First-principles data

largely disordered Ni3Zr on a-HfO2, with 7 interfacial O atoms per nm²
functional: r2SCAN meta-GGA
remark: a learned potential made the glass; this method failed its lab check
effective work function (EWF): 4.166 eV

crystalline Hf3Pb on a-ZrO2
functional: r2SCAN meta-GGA
remark: a learned potential made the glass; this method failed its lab check
effective work function (EWF): 3.520 eV

crystalline zirconium carbide on a-HfSiO4, with 4.5 interfacial O atoms per nm²
functional: r2SCAN meta-GGA
remark: a learned potential made the glass; this method failed its lab check
effective work function (EWF): 3.799 eV

crystalline molybdenum on a-ZrO2
functional: r2SCAN meta-GGA
remark: a learned potential made the glass; this method failed its lab check
effective work function (EWF): 3.974 eV

crystalline Nb3TiN4 on a-ZrO2, with 7 interfacial O atoms per nm²
functional: r2SCAN meta-GGA
remark: a learned potential made the glass; this method failed its lab check
effective work function (EWF): 5.110 eV

largely disordered Nb3Ba on a-ZrO2
functional: r2SCAN meta-GGA
remark: a learned potential made the glass; this method failed its lab check
effective work function (EWF): 3.591 eV

crystalline NbTaC2 on a-HfSiO4, with 2 interfacial O atoms per nm²
functional: r2SCAN meta-GGA
remark: a learned potential made the glass; this method failed its lab check
effective work function (EWF): 5.161 eV

CuRe on a-ZrO2
functional: r2SCAN meta-GGA
remark: a learned potential made the glass; this method failed a lab check: effective work function on HfO₂
effective work function (EWF): 4.164 eV